DFT results

gaseous Mn(NH2)(CO)3⁺, sextet, cation of: amidotricarbonylmanganese by ωB97X-D3(BJ) (remark: a ground state's spin is unsure) → lowest Hirshfeld ligand spin population ρs(CO) 0.08, max. Hirshfeld spin population per carbonyl ligand 0.09
Sb substituting for Si at the coincidence interface of tetragonal MoSi2(110) with N-terminated WC-type TaN(0001), one solute atom per 0.71 nm², matched at 4:9 surface cells, rotated by 0.1°, TaN strained by 2.8% and 2.5% by DFT (PBEsol) (remark: the same calculation in r2SCAN missed its lab check; an idealized interface, with no sites tried inside the TaN; the fracture surfaces are metastable) → Rice-Wang change in work of separation per solute atom, solute on the TaN fracture surface (negative if embrittling) -1.04 eV